Simulation summary

r²SCAN+rVV10 gives Ca₂Sb (P4/nmm, No. 129) an average net Bader charge per Ca atom of 1.26 e and an average net Bader charge per Sb atom of -2.25 e.

r²SCAN predicts that La₃Ru₂Pd₂Ge₄ (Immm, No. 71) has an average net Bader charge per La atom of 1.60 e, an average net Bader charge per Ru atom of -0.63 e, an average net Bader charge per Pd atom of -0.93 e and an average net Bader charge per Ge atom of -0.42 e.

r²SCAN gives Sr2Ca2Ag15 (R-3m) an average net Bader charge per Sr atom of 1.40 e, an average net Bader charge per Ca atom of 1.31 e and an average net Bader charge per Ag atom of -0.36 e.

r²SCAN predicts that Sc5RuIn4 (P4/mmm) has an average net Bader charge per Sc atom of 1.34 e, an average net Bader charge per Ru atom of -1.93 e and an average net Bader charge per In atom of -1.20 e.

r²SCAN+rVV10 gives Rb₂KAlCl₆ (Fm-3m, No. 225) an average net Bader charge per Rb atom of 0.90 e, an average net Bader charge per K atom of 0.83 e, an average net Bader charge per Al atom of 2.48 e and an average net Bader charge per Cl atom of -0.85 e.

r²SCAN gives ZnP (P-1, No. 2) an average net Bader charge per Zn atom of 0.64 e and an average net Bader charge per P atom of -0.64 e.

r²SCAN predicts that Ti₂CrCu (P4/mmm, No. 123) has an average net Bader charge per Ti atom of 1.08 e, an average net Bader charge per Cr atom of -0.96 e and an average net Bader charge per Cu atom of -1.21 e.

r²SCAN gives ZrMnNiSi₂ (I-4m2, No. 119) an average net Bader charge per Zr atom of 1.62 e, an average net Bader charge per Mn atom of 0.25 e, an average net Bader charge per Ni atom of -0.53 e and an average net Bader charge per Si atom of -0.67 e.

r²SCAN predicts that Nb₁₂In₃Sb (Pmmm, No. 47) has an average net Bader charge per Nb atom of 0.29 e, an average net Bader charge per In atom of -0.79 e and an average net Bader charge per Sb atom of -1.16 e.

r²SCAN gives Ba₂RuO₅(OH) (Cm, No. 8) an average net Bader charge per Ba atom of 1.64 e, an average net Bader charge per Ru atom of 2.33 e, an average net Bader charge per O atom of -1.03 e and an average net Bader charge per H atom of 0.57 e.

r²SCAN predicts that Ba₂MgGa₃Ge₄ (P-4m2, No. 115) has an average net Bader charge per Ba atom of 1.25 e, an average net Bader charge per Mg atom of 1.48 e, an average net Bader charge per Ga atom of 0.01 e and an average net Bader charge per Ge atom of -1.00 e.

r²SCAN predicts that CaCo₂Ga₅ (Immm, No. 71) has an average net Bader charge per Ca atom of 1.40 e, an average net Bader charge per Co atom of -0.67 e and an average net Bader charge per Ga atom of -0.01 e.

r²SCAN predicts that MgNi₃Sn₂ (P6/mmm, No. 191) has an average net Bader charge per Mg atom of 1.59 e, an average net Bader charge per Ni atom of -0.42 e and an average net Bader charge per Sn atom of -0.16 e.

r²SCAN predicts that DyAgSi (P-62m, No. 189) has an average net Bader charge per Dy atom of 1.56 e, an average net Bader charge per Ag atom of -0.49 e and an average net Bader charge per Si atom of -1.07 e.

r²SCAN gives okayamalite (Ca₂SiB₂O₇) an average net Bader charge per Ca atom of 1.62 e, an average net Bader charge per Si atom of 3.32 e, an average net Bader charge per B atom of 2.43 e and an average net Bader charge per O atom of -1.63 e.

r²SCAN+rVV10 gives C₁₅H₁₂N₄O₂ (P-1, No. 2) an average net Bader charge per C atom of 0.32 e, an average net Bader charge per H atom of 0.25 e, an average net Bader charge per O atom of -1.27 e and an average net Bader charge per N atom of -1.32 e.

r²SCAN gives Y₂Cu₃Au (Fmmm, No. 69) an average net Bader charge per Y atom of 1.73 e, an average net Bader charge per Cu atom of -0.67 e and an average net Bader charge per Au atom of -1.45 e.

r²SCAN gives Ti₅Nb (Cmmm, No. 65) an average net Bader charge per Ti atom of 0.25 e and an average net Bader charge per Nb atom of -1.26 e.

r²SCAN gives ZrPdCuGa (F-43m, No. 216) an average net Bader charge per Zr atom of 1.61 e, an average net Bader charge per Pd atom of -1.13 e, an average net Bader charge per Cu atom of -0.45 e and an average net Bader charge per Ga atom of -0.03 e.

r²SCAN gives LaPd₄In₃ (R-3m, No. 166) an average net Bader charge per La atom of 1.60 e, an average net Bader charge per Pd atom of -0.77 e and an average net Bader charge per In atom of 0.50 e.

r²SCAN+U predicts that CuZnF₄ (Cmmm, No. 65) has an average net Bader charge per Cu atom of 1.47 e, an average net Bader charge per Zn atom of 1.54 e and an average net Bader charge per F atom of -0.75 e.

r²SCAN predicts that Pt7Sn (Fm-3m) has an average net Bader charge per Pt atom of -0.18 e and an average net Bader charge per Sn atom of 1.25 e.

r²SCAN+rVV10 gives Cs₆AuH₄ (Cmcm, No. 63) an average net Bader charge per Cs atom of 0.69 e, an average net Bader charge per Au atom of -1.07 e and an average net Bader charge per H atom of -0.76 e.

r²SCAN gives Co₂NiInC (P4/mmm, No. 123) an average net Bader charge per Co atom of 0.26 e, an average net Bader charge per Ni atom of 0.14 e, an average net Bader charge per In atom of 0.52 e and an average net Bader charge per C atom of -1.20 e.